Crystal	Space group	Theory	Neel temperature [K]	Mean field temperature [K]	Curie Weiss temperature [K]	Magnon bandwidth [meV]	Fastest magnon speed [km/s]	Slowest magnon speed [km/s]
PbMoCl6	C2/c	r2SCAN+U+rVV10	7.3	10	3.1	4.2	1.1	0.65